First-principles data

Within r²SCAN, the (001) surface of GdMg2Co [Cmcm] is found to have an electron work function of 3.28 eV.
Within r²SCAN, the (10-16) surface of YPt2Al [P63/mmc] is found to have an electron work function of 3.60 eV.
LaCO [C2/m, no. 12] was studied in DD-RSH-CAM with spin-orbit coupling, where its theoretical band-gap energy equals 5.51 eV.
Within r²SCAN, LiMg6ScO8 [Fm-3m, no. 225] (elements: metals) is found to have a formation energy E_f of the most favorable swap defect between two different elements of -0.09 eV.
MnAl2Ge [Cmcm, no. 63] was studied in r²SCAN, where its modulus of rigidity equals 73 GPa and its Young modulus equals 177 GPa.
Within HSE06+D3, BaGa2SiS6 [P1, no. 1] is found to have a theoretical smallest valence-to-conduction band separation at the same k-point of 3.79 eV, a theoretical electronic band gap Eg with SOC included of 3.64 eV, a ρ of 3.77 g cm⁻³ and an energy above the convex hull of competing phases of -22 meV per atom. Experimentally, BaGa2SiS6 (trigonal, R3) has a band gap of 3.75 eV and a density of 3.622 g/cm³ (calculated from lattice parameters, X-ray).
Sr3PdSb2 [Pnma, no. 62] (carriers: electrons) was studied in HSE06 with spin-orbit coupling where it matters, over all directions, where its effective mass of electrons equals 0.64 mₑ.
Within DD-RSH-CAM with spin-orbit coupling, Li2Tl2SnTe4 [Fmm2, no. 42] is found to have an offset of the lowest direct gap above the band gap calculated with DD-RSH-CAM of 0.03 eV.